1. Ru_3/α-cristobalite SiO2(101), Cl coverage 4.9 per nm², most stable structure located, not reacted with the substrate: PBEsol (remark: the same calculation in r2SCAN+rVV10 missed its lab check; rests on an intact structure that is metastable against reacting with the surface) formation energy per metal atom (reference: bulk metal) 4.54 eV, mean adsorption energy per atom relative to free atoms (positive = exothermic) 3.22 eV
2. monoclinic hafnium oxide, W–Ca complex (W_Hf–Ca_Hf), charge -2, spin 1, about C1 symmetry, nucleus: Hf with 7 O at 1.97 to 2.30 Å, 3.39 Å from the atom with the most spin: DD-PBE0 on HSE06 geometries (remark: hardly checked against measurements for such a metal; the isotropic part lacks core polarization) isotropic hyperfine coupling constant of ¹⁷⁷Hf 4.17 MHz, dipolar ¹⁷⁷Hf hyperfine coupling constant T (A∥ = a_iso + 2T) 0.48 MHz